Co1 Rh1 S4 (P2$_{1}$/c, #14) was studied in r²SCAN (remark: metallic, and in good metals electrons carry most of the heat), where its bulk-to-shear modulus ratio equals 1.60, its longitudinal acoustic velocity equals 6.56 km s⁻¹, its shear sound velocity equals 3.82 km s⁻¹, its average sound velocity equals 4.24 km s⁻¹, its Debye temperature θ$_{D}$ equals 512 K and its κ$_{min}$ equals 1.3 W m-1 K-1.